Computed values

HSE06-D3(BJ)//r2SCAN+rVV10 predicts that the reaction SiH2Br2(g) → SiH2Br* + Br* (dissociative adsorption) at two bonded surface atoms (bare Ge and bare Ge) on Ge(110) with H termination away from the reaction site (surface supercell of 1.36 nm²) (remark: not checked against measurements) has an adsorption energy prior to reaction, negative for binding of -0.61 eV and a ΔE_rxn from the separated reactants to the product of -2.11 eV.
RPBE//r2SCAN+rVV10 gives the etch step (*O)2SiF2 + HF(g) → (*O)SiF3 + *OH (HF breaking the Si-O back bond; once the site has reacted with 1 HF) on α-cristobalite SiO₂(101) surface with 4.9 NH₂ groups per nm² (in-plane cell area of 1.63 nm²) (remark: not checked against measurements; the surface is metastable, as it has a lower form) a pre-reaction adsorption energy (negative = favorable) of -0.30 eV, a reaction energy ΔEr (product relative to isolated reactants) of 0.51 eV and a reaction energy at the most favourable site found (product relative to separated reactants) of -0.27 eV.
HSE06-D3(BJ)//r2SCAN+rVV10 gives the etch step (*N)TiF3 + HCl(g) → *NH + TiClF3(g) (HCl breaking the last Ti-N back bond; once the site has reacted with 2 HF; Ti in place of the reacting Si atom; the site also has a dative bond to *NH; the site also has a dative bond to *NH2) on β-Si3N4(0001) with 6.0 NH2 and 6.0 NH per nm² (1.50 nm² cell) (remark: not checked against measurements; a proton is already shared or passed in the adsorbed state; the reference surface relaxed to a lower form) a pre-reaction adsorption energy (negative = favorable) of -1.27 eV.
HSE06-D3(BJ)//r2SCAN+rVV10 predicts that the etch step (*Si)2(*SiCl)SiCl + Cl(g) → (*Si)2SiCl2 + *SiCl• (Cl• breaking the Si-Si dimer bond; biaxially strained by -2%) on Si(100)-(2×1) slab fully Cl-capped at the dimers, one Cl per dimer atom (cell area 1.14 nm²) (remark: not checked against measurements; without the halogen atom's spin-orbit coupling) has a pre-reaction adsorption energy, negative for a bound state of -0.23 eV and a ΔE from the separated reactants to the product of -1.37 eV.
r2SCAN+rVV10 gives the reaction O-H* + Co(iPr-amd)2 → O-Co(iPr-amd)* + HiPr-amd (first ligand exchange; iPr-amd = N,N'-diisopropylacetamidinato) on OH-terminated α-Al₂O₃(0001) with a bridging-OH coverage of 15.3 per nm² (surface supercell of 1.37 nm²) (remark: not checked against measurements; a bond of the adsorbed molecule has already changed) an adsorption energy prior to reaction, negative for binding of -1.25 eV.